Simulation summary

compound	case	functional	remark	shortest pseudocubic lattice parameter [Å]	length of the middle pseudocubic axis [Å]	largest of the three pseudocubic cell lengths [Å]
tetragonal (P42/nmc) HfO₂:Be with Be at a cation-site fraction of 9.38% and compensating V_O at an O-site fraction of 4.69%	0 GPa, Hf₂₉Be₃O₆₁ quasirandom supercell, single configuration	DFT-r2SCAN	not checked against measurements; the tetragonal cell is distorted, and is tetragonal only on average	5.058	5.070	5.183
Ga-doped m-ZrO₂ (P21/c), 6.25 cat% Ga, with 1.56% compensating O vacancies	in-plane cell vectors of the polar phase's (111) plane scaled by +2% biaxial strain, own orientation of lowest energy, one special quasi-random Zr₃₀Ga₂O₆₃ cell	DFT-PBEsol	not checked against measurements	4.958	5.125	5.301
Sr-doped orthorhombic Pbcn HfO₂ with 3.12% of cation sites doped and charge-compensating O vacancies on 1.56% of O sites	0 GPa, Hf₃₁SrO₆₃ quasirandom supercell, single configuration	DFT-PBEsol	not checked against measurements	4.935	5.203	5.676
monoclinic (P21/c) HfO2 with Sn on 12.5% of the cation sites	stress-free, one quasi-random Hf28Sn4O64 cell	DFT-r2SCAN	not checked against measurements	5.116	5.161	5.316
monoclinic (P21/c) Hf0.5Zr0.5O2 with Sc on 6.25% of the cation sites and compensating vacancies on 1.56% of the O sites	clamped to the polar phase's (111) plane at -1% biaxial strain, in its own lowest orientation, one quasi-random Hf15Zr15Sc2O63 cell	DFT (LDA)	not checked against measurements; the monoclinic phase is strongly distorted	5.015	5.112	5.284
monoclinic ZrO₂ (P21/c)	epitaxially strained to the (101) plane of the polar phase at +2% biaxial strain, in its own lowest-energy orientation	DFT-r2SCAN	not checked against measurements	5.042	5.149	5.173
Er-doped m-ZrO₂ (P21/c), 6.25 cat% Er, with 1.56% compensating O vacancies	in-plane cell vectors of the polar phase's (001) plane scaled by 0% biaxial strain, own orientation of lowest energy, one special quasi-random Zr₃₀Er₂O₆₃ cell	DFT-r2SCAN	not checked against measurements	5.086	5.294	5.336
tetragonal (P42/nmc) Hf₀.₅Zr₀.₅O₂:Sr with Sr at a cation-site fraction of 6.25% and compensating V_O at an O-site fraction of 3.12%	in-plane cell vectors of the polar phase's (111) plane scaled by -2% biaxial strain, own orientation of lowest energy, one special quasi-random Hf₁₅Zr₁₅Sr₂O₆₂ cell	DFT-PBEsol	not checked against measurements; the tetragonal cell is distorted, and is tetragonal only on average	5.084	5.094	5.171
Gd-doped m-HfO₂ (P21/c), 6.25 cat% Gd, with 1.56% compensating O vacancies	in-plane cell vectors of the polar phase's (001) plane scaled by -1% biaxial strain, own orientation of lowest energy, one special quasi-random Hf₃₀Gd₂O₆₃ cell	r²SCAN+rVV10	not checked against measurements	4.986	5.198	5.326
tetragonal (P42/nmc) ZrO₂:Mg with Mg at a cation-site fraction of 3.12% and compensating V_O at an O-site fraction of 1.56%	in-plane cell vectors of the polar phase's (111) plane scaled by +3% biaxial strain, own orientation of lowest energy, one special quasi-random Zr₃₁MgO₆₃ cell	DFT (LDA)	not checked against measurements; the tetragonal cell is distorted, and is tetragonal only on average	5.074	5.094	5.185
Ce-doped t-Hf₀.₂₅Zr₀.₇₅O₂ (P42/nmc, 6.25% Ce on cation sites)	0 GPa, Zr₂₃Hf₇Ce₂O₆₄ quasirandom supercell, single configuration	r²SCAN+rVV10	-	5.095	5.098	5.211
Pbcn-HfO₂ containing 3.12 at.% Al (cation basis) and 1.56 at.% F (anion basis)	0 GPa, Hf₃₁AlO₆₃F quasirandom supercell, single configuration	r²SCAN+rVV10	not checked against measurements	4.891	5.189	5.699
tetragonal (P42/nmc) HfO2 with Zr on 50% of the cation sites, with the dopants filling adjacent cation planes in turn, normal to the polar phase's c axis	stress-free, Hf16Zr16O64 cell	DFT-HSE06	-	5.066	5.066	5.194
Gd/Ce co-doped o-HfO₂ (nonpolar Pbcn, 6.25 cation% Gd, 3.12 cation% Ce, 1.56% of O sites vacant for charge compensation)	0 GPa, Hf₂₉Gd₂CeO₆₃ quasirandom supercell, single configuration	DFT-r2SCAN	not checked against measurements	4.973	5.249	5.717
Al-doped m-HfO₂ (P21/c), 6.25 cat% Al, with 1.56% compensating O vacancies	in-plane cell vectors of the polar phase's (111) plane scaled by +3% biaxial strain, own orientation of lowest energy, one special quasi-random Hf₃₀Al₂O₆₃ cell	DFT-PBEsol	not checked against measurements	4.951	5.120	5.281
antipolar orthorhombic (Pbca) ZrO₂ with Ge on 6.25% of cation sites and uncompensated O vacancies on 3.12% of O sites	0 GPa, Zr₃₀Ge₂O₆₂ quasirandom supercell, single configuration	r²SCAN+rVV10	not checked against measurements	5.022	5.107	5.272
ZrO₂ in the tetragonal P42/nmc phase with 12.5% yttrium and 12.5% tantalum substitution on the cation sublattice	0 GPa, Zr₂₄Y₄Ta₄O₆₄ quasirandom supercell, single configuration	DFT-PBEsol	not checked against measurements	5.096	5.111	5.174
Ge-substituted Pca2₁ Hf₀.₅Zr₀.₅O₂, 6.25% of cation sites	in-plane cell vectors of the polar phase's (001) plane scaled by +1% biaxial strain, own orientation of lowest energy, one special quasi-random Hf₁₅Zr₁₅Ge₂O₆₄ cell	DFT-r2SCAN	not checked against measurements	5.009	5.079	5.355
monoclinic (P21/c) Hf0.5Zr0.5O2 with Eu on 18.8% of the cation sites and compensating vacancies on 4.69% of the O sites	stress-free, one quasi-random Hf13Zr13Eu6O61 cell	DFT-r2SCAN	not checked against measurements	5.223	5.242	5.366
Sr-doped m-ZrO₂ (P21/c), 6.25 cat% Sr, with 3.12% compensating O vacancies	in-plane cell vectors of the polar phase's (001) plane scaled by 0% biaxial strain, own orientation of lowest energy, one special quasi-random Zr₃₀Sr₂O₆₂ cell	DFT-PBEsol	not checked against measurements	5.056	5.279	5.318
non-polar orthorhombic (Pbcn) HfO2 with B on 6.25% of the cation sites and compensating vacancies on 1.56% of the O sites	stress-free, one quasi-random Hf30B2O63 cell	DFT-PBEsol	not checked against measurements	4.892	5.175	5.711
tetragonal (P42/nmc) ZrO₂:Pb with Pb at a cation-site fraction of 9.38% and compensating V_O at an O-site fraction of 4.69%	0 GPa, Zr₂₉Pb₃O₆₁ quasirandom supercell, single configuration	DFT-HSE06	not checked against measurements; the tetragonal cell is distorted, and is tetragonal only on average	5.129	5.131	5.201
Er-doped antipolar orthorhombic Pbca HfO₂ with 6.25% Er on the cation sites and 1.56% charge-compensating O vacancies on the O sites	0 GPa, Hf₃₀Er₂O₆₃ quasirandom supercell, single configuration	DFT (LDA)	not checked against measurements	4.978	5.019	5.188
Si-doped t-Hf₀.₅Zr₀.₅O₂ (P42/nmc, 9.38% Si on cation sites)	0 GPa, Zr₁₅Hf₁₄Si₃O₆₄ quasirandom supercell, single configuration	DFT (LDA)	not checked against measurements; the tetragonal cell is distorted, and is tetragonal only on average	4.983	4.993	5.148
P21/c ZrO₂ with 3.12% of the cations replaced by Al and 3.12% by Ta	0 GPa, Zr₃₀AlTaO₆₄ quasirandom supercell, single configuration	DFT-HSE06	not checked against measurements	5.133	5.168	5.322
P42/nmc-phase Hf₀.₅Zr₀.₅O₂ whose cation sites are 6.25% Nb and whose anion sites are 3.12% N	0 GPa, Hf₁₅Zr₁₅Nb₂O₆₂N₂ quasirandom supercell, single configuration	DFT-r2SCAN	not checked against measurements; the tetragonal cell has distorted in this method	5.075	5.095	5.237
tetragonal (P42/nmc) Hf0.25Zr0.75O2 with Sr on 3.12% of the cation sites and compensating vacancies on 1.56% of the O sites	stress-free, one quasi-random Zr24Hf7SrO63 cell	DFT-PBEsol	not checked against measurements; the tetragonal cell is distorted, and is tetragonal only on average	5.092	5.093	5.156
monoclinic (P21/c) ZrO2 with Sr on 3.12% of the cation sites and compensating vacancies on 1.56% of the O sites	clamped to the polar phase's (001) plane at +3% biaxial strain, in its own lowest orientation, one quasi-random Zr31SrO63 cell	DFT-PBEsol	not checked against measurements	5.121	5.207	5.425
monoclinic (P21/c) ZrO2 with N on 3.12% of the anion sites and compensating vacancies on 1.56% of the O sites	clamped to the polar phase's (001) plane at -2% biaxial strain, in its own lowest orientation, Zr32O61N2 cell	DFT-PBEsol	not checked against measurements	4.953	5.146	5.383
monoclinic ZrO₂ of space group P21/c doped with La (12.5% of cation sites) and Ge (6.25% of cation sites), compensated by vacancies on 3.12% of O sites	0 GPa, Zr₂₆La₄Ge₂O₆₂ quasirandom supercell, single configuration	r²SCAN+rVV10	not checked against measurements	5.204	5.263	5.296
HfO₂ in the tetragonal P42/nmc phase with 12.5% aluminum and 12.5% tantalum substitution on the cation sublattice	0 GPa, Hf₂₄Al₄Ta₄O₆₄ quasirandom supercell, single configuration	DFT-PBEsol	not checked against measurements; the tetragonal cell is distorted, and is tetragonal only on average	5.002	5.038	5.211
antipolar Pbca phase of ZrO₂ with 37.5% Ce substitution on the cation sublattice	0 GPa, Zr₂₀Ce₁₂O₆₄ quasirandom supercell, single configuration	DFT-r2SCAN	the antipolar phase is strongly distorted	5.244	5.250	5.347